Calculated properties

* thermal ALD of iridium on Ir(111) by successive exposures to Ir(N,N'-dimethylacetamidinate)(CO)2, HI and H2, doses: 10 Pa for 2 s then 100 Pa for 10 s then 100 Pa for 10 s, with 5 s purges, Me-amd: N,N'-dimethylacetamidinate: a mean-field microkinetic model on rev-vdW-DF2 (worse than guessing on published processes) (remark: this model missed its lab check; the model has no sink for the precursor's carbon, so any that stays limits growth; no growth of Ir; that may be false, as this functional puts deposition too far uphill) net Ir GPC at 100 °C 0.024 atoms/nm²